Formula	Space group	Method	Result
LiNpF4	C2/c	r²SCAN+U	E above hull 55 meV atom⁻¹; ρ 6.58 g/cm3
MgNiGa4O8	R3m	r²SCAN+U	average spin moment per Ni atom including induced moments 2 μB